DFT results

formula	case	method	remark	O 1s binding energy (referenced to the vacuum level of the adsorbate-free surface, calibrated to one measured line) [eV]	binding energy offset of the oxygen 1s photoemission peak from the substrate's own peak [eV]
(101) surface of α-cristobalite SiO<sub>2</sub> with a single-silanol density of 4.9 nm⁻²	O atom (in C4H12NO3Si; bonded to H and O; accepting 2 H bonds from O, donating an H bond to O) of the adsorbed product of the step O-SiMe2(NMe2)* + O3 → O-SiMe2(NMeCH2-OOOH)* (earlier: SiMe2(NMe2)2 binds at O-H and loses NMe2 as HNMe2), surface coverage 0.61 nm⁻²	PBEsol ΔSCF on r2SCAN+rVV10 geometries	its lab check passed, but had no case like this; the product may have lower forms; less sure, as electrons probably drifted into a level that the hole pulls down	539.61	1.67